| compound | symmetry | system | functional | remark | net spin magnetic moment per cell [μ_B] | largest local magnetic moment (spin contribution) [μ_B] |
|---|---|---|---|---|---|---|
| Rb5AgSb2 | R-3m | neutral missing antimony atom, 32-atom cell | r²SCAN | doubtful: the moment doesn't fit the electron count, so bands are partly filled on this k-mesh | 0.750 | 0.008 |